Simulation summary

Compound	Symmetry	Case	Functional	Substitutional energy [eV]
Au<sub>2</sub>AgIn<sub>2</sub>Sn	P-4m2, tetragonal	Bi substituting for Sn, 1 of 4 replaced	PET-OMat-S (machine-learned potential)	0.46